Computed values

With RPBE on r2SCAN geometries, we obtain for one impact of a neutral 25 eV Ar atom on Mo(110), with half a layer of O in threefold hollows (2×1) (incident along the normal, aimed at a point 0.1 Å from the highest atom, which is O, on a line that passes 0.10 Å from O 1.1 Å above the top and 1.65 Å from Mo at the top, slab at 0 K) (remark: not checked against measurements; one trajectory, not a mean) a lasting energy change (of the relaxed slab and whatever left it, at rest, over the untouched slab and the free projectile) of 0.38 eV.

Calculations on an In atom (bonded to 5 O; 2.52 Å from the defect) at interstitial H (charge +1; as a hydroxyl; nearest metals Ga at 2.3 Å, In at 2.5 Å, In at 2.5 Å, Ga at 2.6 Å and Ga at 2.8 Å) in amorphous In-Ga-Zn-O (In:Ga:Zn = 1:4:1) with DFT (r2SCAN) (remark: such values missed their lab check, which had only other elements; a learned potential made the glass) yield a quadrupole coupling C_Q of ¹¹⁵In of 206 MHz and a field-gradient asymmetry η of 0.32.

Calculations on the aqueous cleavage of the Ti-O bond of Ti(OH)3-OTi(OH)3 (a cluster model of TiO2) by OH⁻ (1 further explicit water, etchant at 1 mol/L, hydrolysis) with ωB97M-V/C-PCM//B3LYP-D4 (remark: this method missed its lab check; includes the metal's uptake of water; the metal may hold too few waters; with so few waters the separated reactants lie too high, so the etchant seems too reactive; forms with a further bridge, which can be much lower, were left out) yield a Gibbs energy of the reactant complex relative to the separated reactants (25 °C) of -85.5 kJ/mol, a Gibbs energy of the transition state relative to the separated reactants (Ti-O breaks, 25 °C) of -60.2 kJ/mol and a Gibbs energy of the product complex relative to the separated reactants (25 °C) of -64.5 kJ/mol.

Calculations on a free-standing (111) nanofilm (thickness 1.13 nm) of Pt (#225) (5 atomic layers thick, top surface covered by an ordered hydrogen overlayer at 7.5 atoms nm⁻², T = 300 K, current ∥ [10-1]) with PBEsol + non-self-consistent spin-orbit coupling (remark: not checked against measurements) yield a ballistic conductance per width of 19.6 G₀/nm, a ballistic conductance per cross-sectional area of 1.34 ×10¹⁵ S/m², a ratio to the bulk's ballistic conductance per area of 0.760, a ratio to the bulk's conductivity (at the same constant relaxation time) of 0.541 and a ratio to the clean film's ballistic conductance (along the same crystal direction) of 0.855.